Simulation summary

* IrRhWV (No. 119): DFT (r2SCAN) (remark: metallic, and in good metals electrons carry most of the heat) bulk-to-shear modulus ratio 2.10, speed of sound (longitudinal) 5.69 km/s, transverse sound velocity 3.07 km/s, mean sound velocity vm 3.43 km/s, θ_Debye 422 K, κph,min 1.1 W/(m K)
* MnYBa3S6 (No. 167): r2SCAN+rVV10 S 3p-band center vs. EF (occupied states) -2.53 eV
* Y2TaIr3 (P63/mmc): DFT (r2SCAN) Ta–Ir nearest-neighbor distance 2.66 Å, Y–Ir nearest-neighbor distance 3.01 Å
* CaAu2S2 (I41/amd): r2SCAN shifted to the HSE06 gap calculated excess of the optical onset over the energy gap 0.04 eV, E_onset (direct absorption, α = 10/μm) 2.66 eV, direct absorption coefficient at 589 nm 0.72 per μm, η_max of an ideal 0.5 μm thick solar cell (direct transitions only) 19.5 %
* Hg2V3Br8 (C2/m): r2SCAN+U+rVV10 mean atomic volume 32.5 A^3/atom
* La4C2S (No. 166): r2SCAN+rVV10 R(450 nm) 32 %, R(550 nm) 44 %, R(633 nm) 40 %, R(650 nm) 39 %
* Ta2TeSe8 (No. 97): r2SCAN+rVV10 ΔEf -0.54 eV per atom
* PbCu2F6 (C2/m): r2SCAN+U F 2p electron count per atom (filled states) 5.7, occupied F 2p band center relative to the valence band maximum -3.23 eV
* ReNiSr2O6 (No. 87): r2SCAN+U strontium electric field gradient (Vzz) -2.25 ×10²¹ V/m², EFG asymmetry (Sr) 0.00, absolute value of the nuclear quadrupole coupling constant of strontium 16.6 MHz, highest-frequency Sr NQR line 2.77 MHz, nickel electric field gradient (Vzz) 0.30 ×10²¹ V/m², EFG asymmetry (Ni) 0.00
* C10H12N2NiO6S2 (No. 2): r2SCAN+rVV10 absolute value of the nuclear quadrupole coupling constant of nickel 22.7 MHz, highest-frequency Ni NQR line 11.4 MHz, sulfur electric field gradient (Vzz) -20.2 ×10²¹ V/m², EFG asymmetry (S) 0.11, absolute value of the nuclear quadrupole coupling constant of sulfur 33.9 MHz, highest-frequency S NQR line 17.0 MHz
* Zn4Ag4Ba3 (No. 71): DFT (r2SCAN) bulk modulus K 39 GPa
* Tl2Cd2TeO6 (C2/m): DFT (r2SCAN) electron band mass 0.27 m0
* Zn2LaLiGe2 (No. 164): DFT (r2SCAN) lightness in the CIE L*a*b* color space 75, a* coordinate in CIELAB color space 0.00, CIELAB b* (+ yellow, − blue) 0.00, C* (CIELAB color) 0.00
* KFe(SeO4)2 (C2/m): r2SCAN+U O 2p electron count per atom (filled states) 4.9, occupied O 2p band center relative to the valence band maximum -2.23 eV
* C40 TaSi2: DFT (r2SCAN) ⟨V_Bader⟩(Ta) 13.8 Å3, ⟨V_Bader⟩(Si) 14.7 Å3
* C6H6AgClN4O4 (P-1): r2SCAN+rVV10 valence-band separation Ev1 − Ev2 0.01 eV
* Bi2Sr2O2Te3 (No. 12): r2SCAN+rVV10 rigidity modulus 19.6 GPa, modulus of elasticity 50.1 GPa, Poisson's ratio (μ) 0.28, mass density 6.67 g/cc, bulk modulus B 36.4 GPa, universal anisotropy 0.86
* Fe2Y2Ge2C (No. 12): DFT (r2SCAN) ΔEf -0.58 eV per atom
* Ga16Co3Ho4 (No. 123): DFT (r2SCAN) interband imaginary permittivity ε″ at 0.5 eV 34, interband imaginary permittivity ε″ at 0.75 eV 31, interband imaginary permittivity ε″ at 1 eV 41, interband imaginary permittivity ε″ at 1.25 eV 38, interband imaginary permittivity ε″ at 1.5 eV 37, interband imaginary permittivity ε″ at 2 eV 30
* Y6CSe2S3 (No. 12): DFT (r2SCAN) average Y Bader charge 1.74 e, average C Bader charge -2.45 e, average Se Bader charge -1.54 e, average S Bader charge -1.64 e
* KNiAsCl6 (P312): hybrid DFT (HSE06) max abs(m) in Ni atomic spheres 1.70 μ_B
* NiNb4P (No. 124): DFT (r2SCAN) R(450 nm) 57 %, R(550 nm) 62 %, R(633 nm) 61 %, R(650 nm) 62 %
* Ga5Co6Ti (No. 65): DFT (r2SCAN) titanium 3d density of states at the Fermi energy per eV per titanium atom 0.28, cobalt 3d density of states at the Fermi energy per eV per cobalt atom 0.35, gallium 4s density of states at the Fermi energy per eV per gallium atom 0.017, gallium 4p density of states at the Fermi energy per eV per gallium atom 0.12
* Al6PtGe2 (No. 189): DFT (r2SCAN) calculated band gap 0.00 eV